{"compound": "La2Ir2Ga", "space_group": "C2/c", "method": "r2SCAN", "bulk modulus [GPa]": 105}
{"compound": "MnHfSi", "space_group": "#62", "method": "r2SCAN", "bulk modulus [GPa]": 138}